Simulation summary

With PET-OMat-S (machine-learned potential), we obtain for K₆OTe₂ (No. 164) a bulk modulus K of 16 GPa.